DFT results

With PW91, we obtain for A15 Nb₃Ge a maximum zone-centre phonon frequency ω_max of the modelled cell of 202.4 cm⁻¹.
With MACE-MPA-0 (machine-learned potential), we obtain for cubic CaMg₃F₈ (Pm-3m, No. 221) a maximum zone-centre phonon frequency ω_max of the modelled cell of 465.3 cm⁻¹.